DFT results

With r2SCAN+rVV10 on rev-vdW-DF2 geometries, we obtain for an ordered monolayer of the alcohol C10H5F17O (R-OH → RO* + H*, R = 1H,1H,2H,2H-perfluorodecyl, H* on a surface anion) on alpha-phase Al2O3 with a clean exposed (0001) plane (3.41 molecules per nm², 2 per cell) (remark: this kind of calculation missed its lab check; such changes were mostly too negative) a change in work function after coating, taken as the vacuum-level step with band bending neglected of 1.11 eV. With optB88-vdW on rev-vdW-DF2 geometries, we obtain for an ordered monolayer of the thiol C11H24OS (R-SH → RS* + ½ H2, R = 11-hydroxyundecyl) on bare (110)-oriented tungsten surface (4.04 molecules per nm², 2 per cell) (remark: this kind of calculation missed its lab check; such changes were mostly too negative; noisy by about 0.05 eV) a work function change upon coating of -1.66 eV. Calculations on an ordered monolayer of the phosphonic acid C11H25O4P (R-PO(OH)2 → RPO3H* + H*, R = 11-hydroxyundecyl, H* on a surface anion) on pristine (-111) facet of monoclinic-phase HfO2 (2.29 molecules per nm², 1 per cell) with r2SCAN+rVV10 on rev-vdW-DF2 geometries (remark: this kind of calculation missed its lab check; such changes were mostly too negative; protons moved, so the layer isn't quite the equation's product) yield a change in work function after coating, taken as the vacuum-level step with band bending neglected of -1.30 eV. With rev-vdW-DF2, we obtain for an ordered monolayer of the aminosilane C10H17NSi (O-H* + R-SiMe2(NMe2) → O-SiMe2R* + HNMe2, R = phenyl) on silanol-terminated alpha-quartz SiO2(0001) (9.7 OH nm⁻², all geminal) (1.95 molecules per nm², 2 per cell) (remark: this kind of calculation missed its lab check; such changes were mostly too negative) a change in work function after coating, taken as the vacuum-level step with band bending neglected of -0.92 eV.